Calculated properties

formula; space group; system; theory; remark; result
monoclinic Al₃Ga₃P₄As₂; #8; superlattice, 2/2 stacking; PBEsol+D3(BJ); -; electron effective mass 0.33 electron masses
MoTaSe4; P-6m2; -; rev-vdW-DF2; -; density of states within about 0.4 eV of the Fermi level 0.361 states/eV per atom
zirconium disulphide; -; 2D sheet, 2L, θ = 180°, S aligned over a deeper S atom; PBE+D3(BJ); -; electron affinity 5.33 eV
MoSeTe; -; 2D sheet; PBE+D3(BJ); -; "lattice constant a 3.392 Å; mean distance to the nearest neighbour 2.600 Å; height between the outermost atoms 3.499 Å"
hexagonal TaNbC₂; #187; -; DFT-PBE; -; formation energy -0.48 eV per atom
hexagonal Na₆BiP; #187; superlattice, 3/3 stacking; DFT-PBEsol; -; volume 26.8 Å³ per atom
MnCoAs; F-43m; -; DFT (r2SCAN); doubtful; "density of states within about 0.4 eV of the Fermi level 0.490 states/eV per atom; spin polarisation near the Fermi level 82.94 %; largest spin moment on one atom 3.579 μB"
hexagonal TaSiC₂; #186; -; WC; doubtful: it includes the strain energy of another functional's geometry; formation energy 0.06 eV per atom
monoclinic TiPt₂NiSi₄; #6; -; DFT-PBE; -; formation energy -0.55 eV per atom
trigonal Hf₂Mo₂CN₃; #156; -; DFT-PBE; -; "density 11.14 g/cm³; mean distance to the nearest neighbour 2.227 Å; lattice constant a 3.002 Å; lattice constant c 11.51 Å; mean distance from Hf to its 6 nearest neighbours 2.293 Å"
GaSc2N3; P-3m1; -; hybrid DFT (HSE06); -; theoretical band gap 1.92 eV
tetragonal Mg₂SeS; #123; superlattice, 1/1 stacking; PET-OMAD-S (machine-learned potential); -; volume 18.8 Å³ per atom